Calculated properties

LAK on r²SCAN geometries run on GaAlAs₂ in the P-4m2 structure with 3.12% substitution of As by S (6.8×10²⁰ cm⁻³), neutral dopants arranged periodically in an ordered alloy, fixed undoped r2SCAN cell, without spin-orbit interaction (remark: not checked against measurements) finished: free-electron density normalized to the dopant density (n/N_dop) = 1